DFT results

Within r²SCAN, MgCd2Te3 [Pm] is found to have a volume of 34.8 Å³/atom.
L12 Pt3Ag [Pm-3m, cubic] was studied in PET-OMat-S (machine-learned potential) (remark: without LO-TO splitting), where its highest zone-center phonon frequency equals 186 cm-1.
Ni2GaAl [P4/mmm, tetragonal] was studied in GGA-PBEsol, where its resistivity from phonons at 300 K (in the basal plane) equals 7.295 μΩ cm, its resistivity from phonons at 300 K (along c) equals 8.510 μΩ cm, its electron-phonon coupling constant λ equals 0.352 and its electrons' mean free path at 300 K equals 13.24 nm.
NaHg2GaTe4 [I-42m, tetragonal] was studied in r²SCAN, where its lowest optical phonon at the zone centre (negative if imaginary) equals 16.32 cm⁻¹.
Within GGA-PBEsol, KTlH2I4 [I422] is found to have a lowest optical phonon at the zone centre (negative if imaginary) of 23.28 cm⁻¹, a mean electronic relative permittivity of 4.833, a long-wavelength refractive index (mean over directions) of 2.198 and a birefringence (extraordinary less ordinary index) of -0.305.
Within HSE, ZrHf2S2Se4 [C2, monoclinic] (remark: doubtful) is found to have a mean electron effective mass of 0.55 m_e.
Pb2Cd2S3Te [Pm] (+3% uniaxial strain along [010]) was studied in r²SCAN, where its volume equals 30.7 Å³/atom.
RbAlSe2 [I4/mcm, tetragonal] was studied in GGA-PBEsol, where its lowest optical phonon at the zone centre (negative if imaginary) equals 57.12 cm⁻¹, its mean electronic relative permittivity equals 4.926, its mean lattice thermal conductivity at 300 K equals 2.364 W/(m K), its lattice thermal conductivity across the c axis at 300 K equals 1.029 W/(m K), its lattice thermal conductivity along the c axis at 300 K equals 5.034 W/(m K) and its mean lattice thermal conductivity at 300 K with a single isotope of each element equals 2.393 W/(m K).
Within AM05, CuInSn [P63mc, hexagonal] (in the AuInSn lattice) is found to have a calculated band gap of 0.00 eV.
GaAlSb2 [P21/m, monoclinic] was studied in PET-MAD-S 1.6+D3(BJ) (machine-learned potential) (remark: without LO-TO splitting), where its highest zone-center phonon frequency equals 349 cm-1.
Within r2SCAN+D3(BJ), TaPtSe3Te [Cm, monoclinic] (-3.6% (100) biaxial strain, out-of-plane dimension fixed) is found to have a lowest optical phonon at the zone centre (negative if imaginary) of 74.36 cm⁻¹.
MgCdZnO3 [P3m1, trigonal] ((0001) plane strained biaxially by -0.5%) was studied in r²SCAN, where its lattice constant a equals 3.301 Å, its lattice constant c equals 8.381 Å, its density equals 5.252 g/cm³, its mean distance to the nearest neighbour equals 1.995 Å, its shortest distance from Cd to its first shell of neighbours equals 2.164 Å and its longest distance from Cd to its first shell of neighbours equals 2.200 Å.
Within GGA-PBEsol, PtCu2Zn3 [P4/mmm, tetragonal] is found to have a density of states within about 0.2 eV of the Fermi level of 0.251 states/eV per atom, a shear modulus (Hill average) of 48.89 GPa, a Young's modulus (Hill average) of 132.5 GPa, an elastic constant C11 of 213.3 GPa, an elastic constant C12 of 114.6 GPa and an elastic constant C13 of 145.2 GPa.
Within GFN1-xTB (tight binding), zinc-blende BeSe [F-43m] (+3.38% shear strain between [001] and [110]) is found to have an energy relative to the unstrained cell of 5.324 meV/atom and a shear stress of 2.970 GPa.
Within LDA, BaAg2Si2 [I4/mmm, tetragonal] is found to have a density of states within about 0.2 eV of the Fermi level of 0.356 states/eV per atom.
boron antimonide [P42/mnm, tetragonal] was studied in HISS, where its calculated smallest direct gap equals 1.557 eV.
WRhPtNi [I-4m2, tetragonal] was studied in r²SCAN, where its density of states within about 0.2 eV of the Fermi level equals 0.590 states/eV per atom, its mean Fermi velocity equals 4.291 10⁵ m/s, its Drude plasma energy (mean over directions) equals 4.964 eV, its Drude plasma energy (in the basal plane) equals 4.804 eV, its Drude plasma energy (along c) equals 5.269 eV and its resistivity times mean free path, ρλ (mean over directions) equals 10.27 10⁻¹⁶ Ω m².
ScPtGa [P-62m] was studied in GGA-PBEsol, where its bulk modulus equals 137 GPa.
Within GGA-PBEsol, CdTl2SiSe4 [I-42m, tetragonal] is found to have a formation energy of -0.47 eV/atom.
1T-niobium diselenide [P-3m1, trigonal] (+3.6% shear, axes [11-20] and [0001]) was studied in HSE06+D3(BJ) (remark: without LO-TO splitting), where its highest zone-center phonon frequency equals 335 cm-1.
Cs2KIrBr6 [Fm-3m, cubic] was studied in LAK, where its volume equals 35.4 Å³/atom.
Within HSE06+D3(BJ), PtSSe [P3m1, trigonal] (remark: doubtful: it relaxed to a cell whose proportions differ from the given one's by over 8%) is found to have a calculated band gap of 0.00 eV.
Cd4HgS3Se2 [Imm2, orthorhombic] was studied in r²SCAN, where its calculated smallest direct gap equals 0.874 eV.
Within GGA-PBEsol, Cr2Co [Fd-3m, cubic] (-1.5% (111) biaxial strain, out-of-plane dimension fixed) (remark: doubtful: the average over energy may be far from the value at the Fermi level itself, and can even change the other way) is found to have a density of states within about 0.2 eV of the Fermi level of 1.035 states/eV per atom.
Within HSE, TaNbCo4Al6 [I4/mmm, tetragonal] is found to have a volume of 12.9 Å³/atom.
BaAg2Sn3 [P6/mmm, hexagonal] was studied in HSE, where its formation energy equals -0.31 eV/atom.
Within GGA-PBEsol, CaZr2Pt2 [I4/mmm, tetragonal] is found to have a density of states within about 0.2 eV of the Fermi level of 0.513 states/eV per atom, a shear modulus (Hill average) of 36.76 GPa, a Young's modulus (Hill average) of 99.77 GPa, an elastic constant C11 of 182.8 GPa, an elastic constant C12 of 77.04 GPa and an elastic constant C13 of 95.18 GPa.
Within GGA-PBEsol, Li4SrSb2 [R-3m, rhombohedral] (+3% shear, axes [1-100] and [0001]) is found to have a lowest optical phonon at the zone centre (negative if imaginary) of 64.77 cm⁻¹.
Within PBEsol+D3(BJ), rock-salt CaTe [Fm-3m] (-3.6% biaxial strain in the (001) plane) is found to have an energy relative to the unstrained cell of 34.21 meV/atom and a mean in-plane stress, positive in tension of -5.476 GPa.
Within LDA, Sc3Ag2Zn [P4/mmm, tetragonal] (in the Sc3Cu2Zn lattice) is found to have a density of states within about 0.2 eV of the Fermi level of 0.809 states/eV per atom.
IrGa2 [Fm-3m, cubic] was studied in r²SCAN, where its phonon-limited resistivity at 300 K equals 14.3 μΩ cm.
Within HISS, MnCr2Se4 [P-1] (-1% biaxial strain in the (001) plane) (remark: doubtful) is found to have a calculated band gap of 1.77 eV.